DFT results

Ru (0001), bare, reaction C4H10N* → C4H9N + H* at a full inhibitor layer of butylamine (bound by BuNH2 → C4H10N* + ½ H2; 2.5 per nm²), simulation cell cross-section 1.57 nm²; transition-state theory on r2SCAN+rVV10 (remark: this method missed its lab check on layers' densities and losses); Arrhenius activation energy Ea,f of the forward step, T = 250 °C: 0.56 eV; log₁₀(Af/s⁻¹) at 250 °C: 13.6; log10(kf/s⁻¹) at 250 °C: 8.3; base-10 logarithm of the reverse rate coefficient in s⁻¹ at 250 °C: 6.3; Arrhenius activation energy for product desorption into the gas phase at 250 °C: 1.70 eV; log10 of the prefactor of desorption of the gaseous product in s⁻¹ at 250 °C: 19.2